First-principles data

We ran r2SCAN+rVV10 on t-HfO$_{2}$(001) (distorted by relaxation) on top of Ti(0001) (remark: carriers leaked into the film; an idealized interface; this method failed its lab check) and found that its inverse interfacial capacitance density at fixed ionic positions is -3.8 m²/F and its ΔEOT (frozen ions) is -1.3 angstrom.
We ran r2SCAN+rVV10 on ZrSiO$_{4}$(110) on top of Fe(110) (remark: an idealized interface; this method failed its lab check) and found that its inverse interfacial capacitance density at fixed ionic positions is -1.6 m²/F and its ΔEOT (frozen ions) is -0.5 angstrom.
When Pmc21 ScAlN2(010) on P42/mnm MoO2(001) is calculated with r2SCAN+rVV10 (remark: an idealized interface; this method failed its lab check), the inverse interfacial capacitance density at fixed ionic positions is 0.3 m²/F and the ΔEOT (frozen ions) is 0.1 angstrom.
When Pmc21 AlGaN2(010) on P63/mmc Ti(10-11), which rearranged is calculated with r2SCAN+rVV10 (remark: an idealized interface; this method failed its lab check), the inverse interfacial capacitance density at fixed ionic positions is -1.1 m²/F and the ΔEOT (frozen ions) is -0.4 angstrom.